Calculated properties

## InZn2AgS4 [I-42m], anion: S
DFT (r2SCAN) results
hydrolysis energy (forming H2S): 0.12 eV per H₂O